Computed values

At the hybrid DFT (HSE06) level, monoclinic Na2NiCoO4 in No. 13 shows a calculated band gap of 2.18 eV.
According to r2SCAN+rVV10, orthorhombic Al5BiP4 in No. 38 has a calculated band gap of 0.00 eV.